DFT results

[r2SCAN+rVV10] a free-standing (-111) film of 6 cation layers cut from monoclinic (P21/c) HfO2, bare, doped with 1 Ta for Hf and 1 N for O per 44 Å² cell, dopants in the second cation layer (remark: this method missed its lab check): segregation energy from the film's middle (negative if favorable) = -0.215 eV per Ta